Computed values

We ran LAK on r²SCAN geometries on an O atom (bonded to 1 In, 1 Ga and 2 Zn at 1.89 to 2.16 Å) in amorphous InGaZnO4 quenched at 3 K/ps (undefected host, quenched structure no. 4) (remark: such values missed their lab check; a learned potential made the glass) and found that its nuclear quadrupole coupling constant C_Q of ¹⁷O is -2.51 MHz.